According to ωB97M-V//ωB97X-D3(BJ), the dissociative attachment process e + SiH₂ClI → I⁻ + SiH₂Cl in the gas phase (remark: not checked against measurements) has a thermochemical threshold at 0 K of 0.21 eV.
According to B2GP-PLYP-D3(BJ)//ωB97X-D3(BJ), the gas-phase dissociative ionization e⁻ + Nb(NMe2) → Nb⁺ + NMe2 + 2 e⁻ (remark: not checked against measurements; an atom's spin-orbit lowering may be too small) has a thermochemical threshold at 0 K of 10.25 eV.
At the ωB97M-V//ωB97X-D3(BJ) level, the gas-phase ion-pair formation e⁻ + LuF → Lu⁺ + F⁻ + e⁻ (remark: not checked against measurements) shows a thermochemical threshold at 0 K of 9.27 eV.
At the ωB97M-V//ωB97X-D3(BJ) level, the gas-phase dissociative ionization e⁻ + BCl3(PMe3) → BCl2(PMe3) + Cl⁺ + 2 e⁻ (remark: not checked against measurements) shows a thermochemical threshold at 0 K of 17.72 eV.
At the PBE0-D3(BJ)//ωB97X-D3(BJ) level, the gas-phase dissociative electron attachment e⁻ + CpH → C5H5 (SMILES [C]1=CCC=C1) + H⁻ (parent molecule: cyclopentadiene) (remark: not checked against measurements) shows a thermochemical threshold at 0 K of 4.21 eV.
According to B2GP-PLYP-D3(BJ)//ωB97X-D3(BJ), the gas-phase dissociative electron attachment e⁻ + ZnMe(OAc) → Zn(OAc)⁻ (rearranged) + CH3 (remark: not checked against measurements) has a thermochemical threshold at 0 K of 1.28 eV.
According to PBE0-D3(BJ)//ωB97X-D3(BJ), the gas-phase dissociative electron attachment e⁻ + BCl2(dmae) → BCl(dmae)⁻ (as loosely held pieces) + Cl (dmae: 2-dimethylaminoethoxo) (remark: not checked against measurements) has a thermochemical threshold at 0 K of 4.51 eV.
At the r2SCAN-D4//ωB97X-D3(BJ) level, the gas-phase dissociative electron attachment e⁻ + Ta(NtBu)H → Ta(NtBu)⁻ + H (remark: not checked against measurements; a ground state's spin is unsure; lacks the spin-orbit correction) shows a thermochemical threshold at 0 K of 2.18 eV.
At the PBE0-D3(BJ)//ωB97X-D3(BJ) level, the reaction BBr₂(SH)(g) + e⁻ → BBr₂⁺(g) + SH⁻(g) + e⁻ (remark: not checked against measurements) shows a thermochemical threshold at 0 K of 9.42 eV.
At the ωB97M-V//ωB97X-D3(BJ) level, the gas-phase electron-impact dissociative ionization SbO₂Br + e⁻ → Br⁺ + SbO₂ + 2e⁻ (remark: not checked against measurements) shows a thermochemical threshold at 0 K of 13.54 eV.
At the PBE0-D3(BJ)//ωB97X-D3(BJ) level, the electron-impact fragmentation of PO₂I gas into the cation POI⁺ and the atomic anion O⁻ (remark: not checked against measurements) shows a thermochemical threshold at 0 K of 13.30 eV.
At the r2SCAN-D4//ωB97X-D3(BJ) level, the dissociative attachment process e + CFCl₂Br → F⁻ + CCl₂Br in the gas phase (remark: not checked against measurements) shows a thermochemical threshold at 0 K of 1.05 eV.